Simulation summary

Q: What does DD-PBE0 on HSE06 geometries give for Co on Ga's site in zinc-blende GaAs [F-43m] (charge -1, spin 3/2, about Td symmetry)?
A: The sum of As atomic spin populations is 0.46 electrons, the sum of Co atomic spin populations is 2.33 electrons and the sum of Ga atomic spin populations is 0.21 electrons.

Task: estimate the r2SCAN+rVV10 result for the etch step (*Ge)Ge(OH)3 + HF(g) → *GeH + GeF(OH)3(g) (HF breaking the last Ge-Ge back bond) on H-terminated Ge(111) (one H per surface Ge atom) (periodic slab with a lateral area of 1.25 nm²) (remark: its k-points omit Γ, so the gap may be too wide).
Answer: bottom of the slab's unoccupied states relative to vacuum at the end of the step, with any evolved gas removed -3.20 eV

Q: What does HSE06 ΔSCF give for a Si atom (bonded to 1 H at 1.47 Å, 1 O at 1.65 Å and 2 Si at 2.28 to 2.31 Å; bonded to the added O; 1.2 Å into the Si from the interface) at interstitial O (charge 0; 0.1 Å into the Si from the interface) in a stack of SiO₂-covered Si(001) strained by 1.5% in biaxial compression (remark: atoms' shifts narrowly missed their lab check; one small model of the interface; the frozen core made Si's shifts 12% too large in test molecules)?
A: The ΔEB(Si 2p) referenced to the mean EB inside the Si without the defect is 0.84 eV.

Q: What does HSE06 ΔSCF on r2SCAN geometries give for an O atom (neighbours Ga at 1.84 Å (which has 4 O), Zn at 2.02 Å (5 O), Zn at 2.04 Å (4 O); 2.44 Å from the defect) at interstitial H (charge -1; as H on metal; nearest metals Zn at 1.7 Å, Ga at 2.0 Å, Zn at 2.0 Å, Ga at 3.1 Å and Zn at 3.2 Å) in amorphous In-Ga-Zn-O (In:Ga:Zn = 2:1:2) (remark: not checked against measurements; a learned potential made the glass; usually not the lowest form at this charge; without the cell's charged background, about 0.2 eV higher per unit of positive charge)?
A: The O 1s core-level binding energy shift relative to the O average in the defect-free film is -0.69 eV.

Q: What does transition-state theory on RPBE give for an adsorbed W monomer on compressively strained Al(111) (1.5%, biaxial) (remark: not checked against measurements; the adatom is metastable, as it's lower once it enters or rearranges the surface; the prefactor is assumed, and may be tenfold off)?
A: The k_hop per path along the easiest direction (T = 25 °C) is 1.9e+11 s⁻¹.

Task: estimate the HSE06//r2SCAN+rVV10 result for the removal of one surface atom as WO2F2(g) on initially bare monoclinic WO3(001), after replacing 1.8 O per nm² by 2 F each (1.08 nm² cell) (remark: not checked against measurements; an upper bound).
Answer: energy of removal at the most favourable site found, using surface ligands where any are needed 2.41 eV

Task: estimate the r2SCAN molecular dynamics result for one impact of a neutral 15 eV Ar atom on Mo(110), with half a layer of O in threefold hollows (2×1) (incident along the normal, aimed at a point 0.1 Å from the highest atom, which is O, on a line that passes 0.10 Å from O 1.1 Å above the top and 1.65 Å from Mo at the top, slab at 0 K) (remark: one trajectory, not a mean).
Answer: kinetic energy of all atoms neither sputtered nor reflected at the end of the run (314 fs) 3.60 eV, final potential energy gain after 314 fs 6.94 eV and energy dissipated by the damping representing the surrounding solid by the end of the 314 fs run 2.76 eV

Task: estimate the PW6B95-D3(BJ)//ωB97X-D3(BJ) result for the gas-phase protolysis Al(CH3)Cl2 + HCl → AlCl3 + CH4 (remark: the same calculation in ωB97M-V missed its lab check on activation energies).
Answer: enthalpy of the singlet transition state relative to the separated reactants at 298 K 10.3 kJ mol⁻¹

Q: What does DFT-r2SCAN give for a Ga atom (bonded to 6 O; to 5 O without the defect; 2.45 Å from the defect) at interstitial H (charge +1; as a hydroxyl; nearest metals Ga at 2.4 Å, In at 2.6 Å, In at 2.7 Å, Zn at 2.8 Å and In at 3.0 Å) in amorphous In-Ga-Zn-O (In:Ga:Zn = 3:1:1) (remark: not checked against measurements; a learned potential made the glass; without the cell's charged background, about 0.2 eV higher per unit of positive charge; with the core hole its sign may differ)?
A: The Ga 1s binding energy shift in the initial-state approximation, relative to the Ga mean in the pristine film is 0.09 eV and the defect-induced initial-state shift in the Ga 1s binding energy of the same atom is 0.06 eV.

Q: What does PBEsol ΔSCF on r2SCAN+rVV10 geometries give for an O atom (in COS; bonded to C, and to Si of the surface) of reacted COS (inserted into a surface Si-Si bond) on Si(100)-(2×1):H,OH with one of each on every dimer and all OH along the same edge of the row (coverage 0.85 × 10¹⁴ cm⁻²) (remark: not checked against measurements; the surface is metastable, as it has a lower form; other products may be lower)?
A: The O 1s BE shift (reference: O attached to C in COS vapor) is -3.67 eV.

Q: What does RPBE on r2SCAN geometries give for S on Zr's site at the I2 stacking fault on (0001) in Zr [P63/mmc] (remark: not checked against measurements; a lower structure may be missing; may be too low, as whole planes slid)?
A: The segregation energy at the site closest to the fault plane (negative = bound) is -0.390 eV and the segregation energy on the site near the fault that is lowest in r2SCAN but not in this method, negative if bound is -0.349 eV.

Task: estimate the r2SCAN+rVV10//rev-vdW-DF2 result for SiH2Cl adsorbed on Si-terminated CoSi2(111) precovered with 2.7 Me-amd per nm² (1.49 nm² cell, Me-amd: N,N'-dimethylacetamidinate) (remark: the same calculation in rev-vdW-DF2 missed its lab check on clean surfaces; the layer has a lower arrangement that the search missed; the clean surface's cell may differ in width).
Answer: ΔE_ads relative to the clean surface (positive = weaker adsorption) -0.34 eV